DFT results

Formula	System	Functional	Remark	Stable charge q for EF at the VBM of monoclinic HfO2 [e]	Thermodynamically stable charge q with EF at EC of monoclinic HfO2 [e]
O interstitial near the m-HfO2(001)/a-SiO2 interface	distance to interface 1 = 5.5 Å, in a-SiO2, CN(O) = 1 at q = +2, CN(Si) = 2 at q = -2	DFT (r2SCAN)	one site in one model; shallow levels aren't counted; includes a wider rearrangement of the stack; the defect moves or rebonds away from this site; its depth differs with its charge	2	-2